Calculated properties

With r2SCAN, we obtain for tetragonal Pd2Cu10AgAu11 in P4mm an incompressibility of 155 GPa.